DFT results

According to PBEsol ΔSCF on r2SCAN+rVV10 geometries, a surface Ir atom (bonded to O and 9 Ir, and to Cl of the adsorbate; 1.2 Å below the adsorbate-free surface's top heavy atom) beside reacted SOCl2 (split into ClOS (on Ir and O) and Cl (on Ir)) on Ir(111)-(2×2)-O (θ = 1/4, fcc sites) (adsorption density 0.98 nm⁻²) (remark: other products may be lower) has an Ir 4f7/2 core-level binding energy relative to E_F (calibrated against one experimental peak) of 60.71 eV and an E_B(Ir 4f7/2) − E_B(substrate Ir 4f7/2) of -0.10 eV.